First-principles data

| Compound | Symmetry | System | Method | Remark | Surface energy [J/m^2] |
|---|---|---|---|---|---|
| CoPt | No. 141 | (001) surface, 9.4 Å film | PBEsol | - | 2.52 |
| trigonal potassium hexahydridosilicate | - | (112̄0) surface, 10.6 Å film | MS1 | doubtful: it includes the strain energy of another functional's geometry | 0.40 |